{"compound": "BiAsSe3", "space_group": "R3m", "system": "sheet, 3 layers", "method": "rVV10", "electron affinity [eV]": 5.35}
{"compound": "tetragonal double perovskite Sr2ZnWO6(100) surface", "system": "8.3 Å thin film", "method": "GGA-PBEsol", "electron affinity [eV]": 3.23}
{"compound": "ordered Hf0.25Zr0.75S2", "space_group": "#10", "system": "2D sheet, thickness of 2 layers", "method": "GGA-PBEsol", "electron affinity [eV]": 5.40}
{"compound": "ordered MgSe0.8Te0.2(100) surface", "space_group": "#119", "system": "8.6 Å thin film", "method": "HSE", "electron affinity [eV]": 3.14}
{"compound": "potassium lutetium oxide KLuO2", "space_group": "#194", "system": "(11-20) slab, 5.0 Å thin film", "method": "optPBE-vdW", "electron affinity [eV]": 2.03}
{"compound": "Tl2TeCl2Br4(001) surface", "space_group": "#12", "system": "12.1 Å thin film", "method": "r2SCAN+rVV10", "electron affinity [eV]": 4.17}
{"compound": "NiBi2F8", "system": "neutral Bi vacancy in a sheet, 33-atom cell", "method": "GGA-PBEsol", "remark": "doubtful", "electron affinity [eV]": 7.64}
{"compound": "indium copper oxide InCu3O2", "space_group": "#64", "system": "(110) slab, 4.6 Å thin film", "method": "GGA-PBEsol", "electron affinity [eV]": 3.62}